{"compound": "Mg3Sc3Pd2Au", "space_group": "P-62m", "system": "(10-10) surface, 6.2 Å film", "method": "HSE12", "remark": "doubtful: it includes the strain energy of another functional's geometry", "surface formation energy [J/m2]": 1.3}
{"compound": "(112̄0)-oriented WCoP₂ surface", "space_group": "P6₃/mmc, hexagonal", "system": "4.9 Å film", "method": "LDA", "work function φ [eV]": 4.9}
{"compound": "tetragonal PtS", "system": "Al_Pt defect, 1 in 16", "method": "HSE06", "calculated largest spacing between adjacent energy levels near the Fermi level [eV]": 0.844, "calculated highest occupied to lowest unoccupied eigenvalue gap [eV]": 0.000, "experiment": "undoped PtS (tetragonal, B17, P42/mmc): optical gap 0.8 eV (polycrystal)"}
{"compound": "(010)-oriented LiC₂HO₂ surface", "space_group": "P1̄, triclinic", "system": "14.1 Å film", "method": "HSE12", "ionisation energy [eV]": 7.6}
{"compound": "Pt₃V", "space_group": "Pm3̄m, cubic", "system": "Sn_Pt defect, 1 in 24", "method": "optPBE-vdW", "remark": "doubtful: it includes the strain energy of another functional's geometry", "substitutional energy [eV]": 0.5}
{"compound": "GdFeO3-type VYO₃", "system": "P_O defect (5-fold site), 1 in 24", "method": "r2SCAN", "lattice parameter along the a axis [Å]": 5.698, "b lattice parameter [Å]": 7.624, "c [Å]": 5.317, "doped-site bond distance d_avg, averaged over the 2 nearest neighbours [Å]": 2.176, "volume change per atom [%]": 2.888}
{"compound": "MoVS₂TeSe", "space_group": "Pm, monoclinic", "method": "rev-vdW-DF2", "net spin moment [μ_B/atom]": 0.1}
{"compound": "(112̄0)-oriented Ru₃Cr surface", "space_group": "P6̄m2, hexagonal", "system": "5.3 Å film", "method": "HSE06", "calculated VBM–CBM gap [eV]": 0.0}
{"compound": "D022 NbAl3", "space_group": "I4/mmm", "system": "Re substituting for Nb, 1 in 9", "method": "rMS-RPBEl", "remark": "doubtful: it includes the strain energy of another functional's geometry", "substitutional energy [eV]": 1.5}
{"compound": "PdCoTi₂", "space_group": "P4/mmm, tetragonal", "method": "MACE-MPA-0 (machine-learned potential)", "atomic volume [Å³ per atom]": 14}
{"compound": "Cu₁₀Au₅Ag", "space_group": "Immm, orthorhombic", "method": "GAM", "ΔEf [eV/atom]": 0.0}
{"compound": "ordered Zr₀.₅Ti₀.₅SeTe", "space_group": "P3m1, trigonal", "system": "V_Zr× defect, 24-atom cell, from the pure elements", "method": "PET-OMAD-S (machine-learned potential)", "remark": "doubtful: it includes the strain energy of another functional's geometry", "formation energy E_f [eV]": 4.8}
{"compound": "(0001)-oriented Ni₃W surface", "space_group": "P6₃/mmc, hexagonal", "system": "6.3 Å film", "method": "r2SCAN", "average nearest-neighbor distance ⟨dNN⟩ [Å]": 2.511, "geometric slab thickness excluding atomic radii [Å]": 4.138, "closest atom–atom distance [Å]": 2.502}
{"compound": "(100)-oriented AgW₅ surface", "space_group": "Cmmm, orthorhombic", "system": "9.1 Å film", "method": "WC", "remark": "doubtful: it includes the strain energy of another functional's geometry", "surface formation energy [J/m2]": 2.9}
{"compound": "(010)-oriented V₃Se₄ surface", "space_group": "C2/m, monoclinic", "system": "8.3 Å film", "method": "HSE06", "remark": "not the ground state; doubtful: it includes the strain energy of another functional's geometry", "surface formation energy [J/m2]": 0.4}
{"compound": "InCoRhSc", "space_group": "F4̄3m, cubic", "system": "Ag_In defect, 1 in 8", "method": "r2SCAN", "lattice parameter along the a axis [Å]": 6.283, "doped-site bond distance d_avg, averaged over the 8 nearest neighbours [Å]": 2.744, "volume change per atom [%]": -0.271}
{"compound": "CrVO4-type AlPO₄", "system": "V_O× defect (3-fold site), 48-atom cell", "method": "r2SCAN", "maximum host-atom displacement [Å]": 0.156}
{"compound": "Re₃As₇", "space_group": "Im3̄m, cubic", "system": "Sn_As defect (next to 1 As and 3 Re), 1 in 28", "method": "HSE06", "remark": "doubtful: it includes the strain energy of another functional's geometry", "substitutional energy [eV]": -0.2}
{"compound": "Ag₃Co₅", "space_group": "P1, triclinic", "system": "Mg_Ag defect (next to 6 Ag and 6 Co), 1 in 12", "method": "PBEsol", "substitutional energy [eV]": -0.9}
{"compound": "InB3N4", "space_group": "P3m1", "system": "neutral B interstitial, 32-atom cell", "method": "PBEsol", "near-Fermi-level density of states (DOS, window half-width ≈ 0.4 eV) [states/eV per atom]": 0.207}
{"compound": "UNa₂O₄", "space_group": "Pbam, orthorhombic", "system": "Sr_Na defect, 1 in 8", "method": "PBEsol", "substitutional energy [eV]": -2.1}
{"compound": "ordered Nb₀.₆Ta₀.₄N", "space_group": "Cm, monoclinic", "method": "MACE-MPA-0 (machine-learned potential)", "incompressibility [GPa]": 406}
{"compound": "(101̄1)-oriented Zn₄Cu₂Mg surface", "space_group": "R3̄m, rhombohedral", "system": "10.8 Å film", "method": "WC", "remark": "doubtful: the cells may differ in a second way, such as a distortion that only some of them made, so their differences needn't come from the stated change", "near-Fermi-level density of states (DOS, window half-width ≈ 0.2 eV) [states/eV per atom]": 0.292}
{"compound": "Bi2O2Te", "space_group": "I4/mmm", "system": "Fe substituting for Bi, 1 in 10", "method": "HISS", "net magnetic moment of the simulation cell (spin only) [μ_B]": 3.219, "maximum site-projected spin moment [μ_B]": 3.519}